Simulation summary

According to r2SCAN, germanium replacing silicon (Ge<sub>Si</sub>) in hexagonal Rh<sub>6</sub>LaSi<sub>3</sub>Sb (P-6m2, #187) (1/9 substitution) has a density of states within about 0.4 eV of the Fermi level of 0.396 states/eV per atom.